Q: What does r2SCAN on r2SCAN+rVV10 geometries give for a slab model of the orthorhombic Pca21 HfO2 (001) surface (free-standing, 6 cation layers) (polar axis c, 1×2 cell, with 2 × (OH⁻ added on the positive face and H⁺ added on the negative face), doped with 1 Ta for Hf and 1 N for O per 52 Å² cell, dopants in the outermost cation layer at the polarization's positive face) (remark: not checked against measurements; includes a lasting rearrangement of the host)?
A: The solution energy (taking up monoclinic TaON and giving off monoclinic HfO2) is -0.763 eV per Ta.